{"compound": "PtGe", "space_group": "P2_13", "experiment": "PtGe (B31, Pnma): band gap = 0 eV (a metal, no gap)", "method": "rev-vdW-DF2", "calculated band gap [eV]": 0.00}
{"compound": "Li2LuInO4", "space_group": "I-4m2", "method": "PBEsol", "remark": "doubtful", "calculated band gap [eV]": 2.51}
{"compound": "Pb2MoWO8", "space_group": "I-4", "method": "HSE06@PBE", "calculated band gap [eV]": 4.02}
{"compound": "CdPbSTe", "space_group": "P3m1", "method": "PBEsol", "calculated band gap [eV]": 0.60}
{"compound": "Sb2Te3", "space_group": "Pnma", "system": "ε_biax = +3% in the (100) plane, all other strains zero", "experiment": "unstrained Sb2Te3 (rhombohedral, R-3m): band gap = 0.3 eV", "method": "r2SCAN0", "remark": "doubtful", "calculated band gap [eV]": 1.65}
{"compound": "VMoSeTe3", "space_group": "P-3m1", "system": "in the unit cell of WMoSeTe3", "method": "rev-vdW-DF2", "calculated band gap [eV]": 0.00}
{"compound": "Si2CGe", "space_group": "I-42d", "system": "ε_biax = +1.5% in the (100) plane, all other strains zero", "method": "PBE0@PBE", "calculated band gap [eV]": 1.71}
{"compound": "WMoO6", "space_group": "P21", "system": "-2% biaxial strain in the (001) plane", "method": "HSE06@PBE", "calculated band gap [eV]": 2.96}